Calculated properties

Q: What does r2SCAN+rVV10 give for m-Hf0.5Zr0.5O2 (space group P21/c) with substitutional Gd at 12.5% and Ti at 6.25% of cation sites plus charge-compensating vacancies at 3.12% of O sites (stress-free, one quasi-random Hf13Zr13Gd4Ti2O62 cell) (remark: not checked against measurements)?
A: The mean optical permittivity is 4.71.

Task: estimate the GGA-PBEsol result for polar orthorhombic (Pca21) HfO2 with 12.5% Ce on the cation sites, the dopants clustered on neighbouring sites (stress-free, Hf28Ce4O64 cell) (remark: not checked against measurements).
Answer: mean optical permittivity 5.49

Task: estimate the DFT-LDA result for tetragonal (P42/nmc) ZrO2 with Ge on 6.25% of the cation sites (clamped to the polar phase's (111) plane at -2% biaxial strain, in its own lowest orientation, one quasi-random Zr30Ge2O64 cell) (remark: not checked against measurements).
Answer: mean optical permittivity 5.47

Q: What does HSE give for C-doped monoclinic Hf0.5Zr0.5O2 (P21/c) with 6.25% of cation sites substituted (stress-free, one quasi-random Hf15Zr15C2O64 cell) (remark: not checked against measurements)?
A: The mean optical permittivity is 4.24.

Q: What does HSE give for monoclinic (P21/c) HfO2 with Ti on 37.5% of the cation sites (stress-free, one quasi-random Hf20Ti12O64 cell) (remark: not checked against measurements)?
A: The mean optical permittivity is 4.80.

Task: estimate the DFT-LDA result for tetragonal (P42/nmc) Hf0.5Zr0.5O2:Ba with Ba at a cation-site fraction of 6.25% and compensating V_O at an O-site fraction of 3.12% (clamped to the polar phase's (111) plane at +2% biaxial strain, in its own lowest orientation, one quasi-random Hf15Zr15Ba2O62 cell) (remark: not checked against measurements; the tetragonal cell is distorted, and is tetragonal only on average).
Answer: mean optical permittivity 5.25

Q: What does r2SCAN+rVV10 give for monoclinic (P21/c) ZrO2 with Al on 9.38% of the cation sites and V on 9.38% of the cation sites (stress-free, one quasi-random Zr26Al3V3O64 cell) (remark: not checked against measurements)?
A: The mean optical permittivity is 4.99.

Q: What does r2SCAN+rVV10 give for P21/c HfO2 with 3.12% of the cations replaced by La and 3.12% by Ta (stress-free, one quasi-random Hf30LaTaO64 cell) (remark: not checked against measurements)?
A: The mean optical permittivity is 4.62.

Task: estimate the DFT-LDA result for P42/nmc Hf0.75Zr0.25O2 containing 6.25% uncompensated V_O per O site (stress-free, one quasi-random Hf24Zr8O60 cell) (remark: not checked against measurements; the cell is held, and may deform if free; the gap is narrow, which makes responses unsure).
Answer: mean optical permittivity 6.62

Task: estimate the r2SCAN+rVV10 result for Zr-doped monoclinic HfO2 (P21/c, 75% of cation sites) with the dopants successively filling adjacent cation planes perpendicular to the a axis of the polar phase (stress-free, Zr24Hf8O64 cell) (remark: not checked against measurements).
Answer: mean optical permittivity 4.82

Task: estimate the DFT-LDA result for tetragonal ZrO2:Ba,Nb (P42/nmc, 3.12% Ba and 6.25% Nb relative to all cations) (stress-free, one quasi-random Zr29Nb2BaO64 cell) (remark: not checked against measurements; the cell is held, and may deform if free).
Answer: mean optical permittivity 5.62

Q: What does r2SCAN+rVV10 give for Zr-doped tetragonal HfO2 (P42/nmc) with 75% of the cation sites substituted (stress-free, one quasi-random Zr24Hf8O64 cell) (remark: not checked against measurements)?
A: The mean optical permittivity is 5.02.

Q: What does r2SCAN+rVV10 give for lanthanum- and gallium-doped Pca2_1 ZrO2 with the two dopants on 3.12% and 3.12% of the cation sites respectively and 1.56% of the O sites vacant for charge compensation (stress-free, one quasi-random Zr30LaGaO63 cell) (remark: not checked against measurements)?
A: The mean optical permittivity is 5.03.

Q: What does DFT-LDA give for tetragonal (P42/nmc) HfO2 with Be on 3.12% of the cation sites and compensating vacancies on 1.56% of the O sites (clamped to the polar phase's (001) plane at 0% biaxial strain, in its own lowest orientation, one quasi-random Hf31BeO63 cell) (remark: not checked against measurements; the tetragonal cell is distorted, and is tetragonal only on average)?
A: The mean optical permittivity is 5.06.

Q: What does GGA-PBEsol give for tetragonal ZrO2:Al,Ta (P42/nmc, 6.25% Al and 6.25% Ta relative to all cations) (clamped to the polar phase's (001) plane at -2% biaxial strain, in its own lowest orientation, one quasi-random Zr28Al2Ta2O64 cell) (remark: not checked against measurements; the tetragonal cell is distorted, and is tetragonal only on average)?
A: The mean optical permittivity is 5.49.

Task: estimate the r2SCAN+rVV10 result for tetragonal (P42/nmc) HfO2:Be with Be at a cation-site fraction of 3.12% and compensating V_O at an O-site fraction of 1.56% (stress-free, one quasi-random Hf31BeO63 cell) (remark: not checked against measurements; the tetragonal cell is distorted, and is tetragonal only on average; the cell is held, and may deform if free).
Answer: mean optical permittivity 4.66

Q: What does GGA-PBEsol give for tetragonal (P42/nmc) ZrO2:Ba with Ba at a cation-site fraction of 6.25% and compensating V_O at an O-site fraction of 3.12% (clamped to the polar phase's (111) plane at -2% biaxial strain, in its own lowest orientation, one quasi-random Zr30Ba2O62 cell) (remark: not checked against measurements; the tetragonal cell is distorted, and is tetragonal only on average)?
A: The mean optical permittivity is 5.44.

Q: What does r²SCAN give for Ce-doped tetragonal HfO2 (P42/nmc) with 6.25% of the cation sites substituted (clamped to the polar phase's (111) plane at +3% biaxial strain, in its own lowest orientation, one quasi-random Hf30Ce2O64 cell) (remark: not checked against measurements; the tetragonal cell is distorted, and is tetragonal only on average)?
A: The mean optical permittivity is 4.84.

Q: What does GGA-PBEsol give for m-ZrO2 (space group P21/c) with substitutional Al at 3.12% and Gd at 3.12% of cation sites plus charge-compensating vacancies at 1.56% of O sites (stress-free, one quasi-random Zr30AlGdO63 cell) (remark: not checked against measurements)?
A: The mean optical permittivity is 5.22.

Task: estimate the DFT-LDA result for Ti-doped tetragonal HfO2 (P42/nmc) with 18.8% of the cation sites substituted (stress-free, one quasi-random Hf26Ti6O64 cell) (remark: not checked against measurements; the tetragonal cell is distorted, and is tetragonal only on average; the cell is held, and may deform if free).
Answer: mean optical permittivity 5.51

Q: What does r2SCAN+rVV10 give for HfO2:B (12.5 cat%) in the monoclinic P21/c phase with compensating V_O on 3.12% of sites (stress-free, one quasi-random Hf28B4O62 cell) (remark: not checked against measurements)?
A: The mean optical permittivity is 4.28.

Task: estimate the DFT-LDA result for tetragonal (P42/nmc) Hf0.5Zr0.5O2:Ba with Ba at a cation-site fraction of 3.12% and compensating V_O at an O-site fraction of 1.56% (clamped to the polar phase's (111) plane at +2% biaxial strain, in its own lowest orientation, one quasi-random Zr16Hf15BaO63 cell) (remark: not checked against measurements; the tetragonal cell is distorted, and is tetragonal only on average).
Answer: mean optical permittivity 5.30

Task: estimate the r2SCAN+rVV10 result for tetragonal (P42/nmc) Hf0.5Zr0.5O2 with Ga on 12.5% of the cation sites and compensating vacancies on 3.12% of the O sites (clamped to the polar phase's (001) plane at 0% biaxial strain, in its own lowest orientation, one quasi-random Hf14Zr14Ga4O62 cell) (remark: not checked against measurements; the tetragonal cell is distorted, and is tetragonal only on average).
Answer: mean optical permittivity 4.75

Task: estimate the GGA-PBEsol result for tetragonal P42/nmc Hf0.5Zr0.5O2 with N occupying 3.12% of anion sites and compensating V_O on 1.56% of O sites (clamped to the polar phase's (001) plane at 0% biaxial strain, in its own lowest orientation, one quasi-random Hf16Zr16O61N2 cell) (remark: not checked against measurements; the tetragonal cell is distorted, and is tetragonal only on average).
Answer: mean optical permittivity 5.43